Calculated properties

PET-MAD-S 1.6 (machine-learned potential) predicts that Rb$_2$NiTe$_2$ (Immm, #71) (remark: without LO-TO splitting) has a highest zone-center phonon frequency of 241 cm-1. PBEsol predicts that In5Al3P7As (Cm) (+3% biaxial strain in the (001) plane) has a longest distance from In to its first shell of neighbours of 2.621 Å and a strain normal to the (001) plane of -3.416 %. r2SCAN0 predicts that HfSi$_2$N$_4$ (I$\bar{4}$2d, #122) has a calculated band gap of 5.2 eV. CHGNet 0.3.0 (machine-learned potential) gives InGa$_4$P$_5$ (R3m, #160) (at p = 0.5 GPa) a volume of 22 Å³/atom. PBEsol predicts that cubic perovskite BaTiO$_3$ (-1.2% uniaxial deformation along [110]) has an energy relative to the unstrained cell of 1.627 meV/atom and a uniaxial stress, positive in tension of -3.614 GPa. PBEsol predicts that Cd$_3$SSe$_2$ (I4/mmm, #139) has a density of states within about 0.2 eV of the Fermi level of 0.237 states/eV per atom. AM05 predicts that KMoO4 (I41/a) has a formation energy of -1.7 eV/atom. PBE0@PBE predicts that Al$_2$GaP$_2$As (P3m1, #156) (under biaxial strain of -3% in the (10$\bar{1}$0) plane) has a calculated smallest direct gap of 2.976 eV. PBE gives NbZrTiN$_3$ (P3m1, #156) (remark: doubtful: it includes the strain energy of another functional's geometry) a formation energy of -1.7 eV/atom. WC predicts that cubic GaHg2K (F-43m) has a lowest optical phonon at the zone centre (negative if imaginary) of 56.51 cm⁻¹. r2SCAN predicts that a sheet of HfSSe (+1.6% uniaxial strain along a shortest lattice vector) has a hole mass (harmonic mean over directions) of 0.217 m_e. WC predicts that PtCu$_6$ (R$\bar{3}$m, #166) (at p = 2.5 GPa) has a volume of 12 Å³/atom.